First-principles data

* P63/mmc Er(0001) on Cc Cu2SiS3(010): r²SCAN+rVV10 (remark: this method failed a lab check: work of separation) interfacial work of separation 3.30 J/m²
* Al0.8125Ga0.1875As0.0625Sb0.9375/InAs heterostructure, strained to GaSb (001): HSE06+SOC conduction band offset (InAs relative to Al0.8125Ga0.1875As0.0625Sb0.9375) -1.402 eV, valence band offset (Al0.8125Ga0.1875As0.0625Sb0.9375 relative to InAs) 0.233 eV, computed bandgap of Al0.8125Ga0.1875As0.0625Sb0.9375 1.432 eV, computed bandgap of InAs 0.263 eV